a tetragonal rubidium manganese telluride RbMnTe2(110) slab [I-4m2] was studied in r2SCAN, where its work function equals 4.33 eV. Within r2SCAN, the (210) surface of CoBe [Pm-3m] is found to have a work function of 4.45 eV. The (061) surface of Y2Ni2In [Cmmm] (no spin) was studied in r2SCAN, where its work function equals 3.47 eV. The (221) surface of Ag5Au3 [Cmmm] was studied in r2SCAN, where its work function equals 4.66 eV.